Q: What does HSE06 ΔSCF on r²SCAN+rVV10 geometries give for an O atom (in CH3O3S; bonded to S; accepting 2 H bonds from O) of the adsorbed product of the step OH* + MeSO3H → O3SMe* + H2O on SiO2(101) (α-cristobalite, single SiOH: 4.9 nm⁻²) (θ = 0.61 nm⁻²) (remark: its lab check passed, but had no case like this; the product may have lower forms)?
A: The O 1s XPS binding energy referred to the vacuum level of the surface before adsorption and calibrated to a single measured peak is 538.38 eV and the O 1s core-level shift with respect to the substrate line is 0.43 eV.